Task: estimate the r2SCAN+SOC result for the LaPdAg2In4(10-10) surface [R-3m] (4.0-Å-thick slab) (remark: doubtful: it includes the strain energy of another functional's geometry).
Answer: surface energy γ 0.9 J/m^2

Task: estimate the HISS result for the Y5Bi4Se(100) surface [I4/m] (4.8-Å-thick slab) (remark: doubtful: it includes the strain energy of another functional's geometry).
Answer: surface energy γ 0.8 J/m^2